Computed values

When PuBi$_{2}$Na$_{3}$S$_{6}$ [C2/m, no. 12] is calculated with r²SCAN, the shortest Pu–S distance is 2.82 Å, the shortest Bi–S distance is 2.83 Å and the shortest Na–S distance is 2.91 Å. We ran r²SCAN on Ru$_{2}$Si [Cm, no. 8] and found that its shortest Ru–Si distance is 2.40 Å. When Y$_{2}$O$_{6}$S [C2/c, no. 15] is calculated with r²SCAN, the shortest S–O distance is 1.47 Å and the shortest Y–O distance is 2.24 Å. We ran r²SCAN on Sn$_{2}$Pd$_{2}$Y [I4/mmm, no. 139] and found that its shortest Pd–Sn distance is 2.62 Å and its shortest Y–Sn distance is 3.46 Å. We ran r²SCAN on Mn$_{3}$Sc$_{2}$Si$_{5}$ [Ibam, no. 72] and found that its shortest Mn–Si distance is 2.26 Å and its shortest Sc–Si distance is 2.78 Å. When SnTeS4 [P2/m] is calculated with r2SCAN+rVV10, the shortest Sn–S distance is 2.58 Å and the shortest Te–S distance is 2.67 Å. We ran r²SCAN on NbHfSi$_{2}$ [Pmc2$_{1}$, no. 26] and found that its nearest-neighbour spacing d(Si–Si) is 2.41 Å, its shortest Nb–Si distance is 2.65 Å and its shortest Hf–Si distance is 2.66 Å. When Ac2Pa2O7 [Fd-3m] is calculated with r²SCAN, the shortest Pa–O distance is 2.27 Å and the shortest Ac–O distance is 2.45 Å. When ThLiRbCl$_{6}$ [P-31c, no. 163] is calculated with r2SCAN+rVV10, the shortest Li–Cl distance is 2.59 Å, the shortest Th–Cl distance is 2.69 Å and the shortest Rb–Cl distance is 3.24 Å. We ran r2SCAN+U on CuMnCr2O6 [R3] and found that its shortest Mn–O distance is 1.91 Å, its shortest Cr–O distance is 1.96 Å and its shortest Cu–O distance is 1.99 Å. When CuPt$_{3}$La$_{2}$P$_{4}$ [P-4m2, no. 115] is calculated with r²SCAN, the shortest Pt–P distance is 2.41 Å, the shortest Cu–P distance is 2.49 Å and the shortest La–P distance is 3.21 Å. When C [Fmmm, no. 69] is calculated with r2SCAN+rVV10, the nearest-neighbour spacing d(C–C) is 1.42 Å. When NiTaB [Cmcm, no. 63] is calculated with r²SCAN, the nearest-neighbour spacing d(B–B) is 1.79 Å, the shortest Ni–B distance is 2.23 Å and the shortest Ta–B distance is 2.39 Å. We ran r²SCAN on Sn$_{3}$Zn$_{4}$Ba [P4/mmm, no. 123] and found that its nearest-neighbour spacing d(Zn–Zn) is 2.72 Å, its shortest Zn–Sn distance is 2.74 Å and its shortest Ba–Zn distance is 3.64 Å. When AlIr$_{2}$NbSr [I-4m2, no. 119] is calculated with r²SCAN, the shortest Ir–Al distance is 2.58 Å, the shortest Nb–Ir distance is 2.58 Å and the shortest Sr–Ir distance is 3.28 Å. When Fe$_{8}$N$_{3}$ [C2, no. 5] is calculated with r²SCAN, the shortest Fe–N distance is 1.90 Å.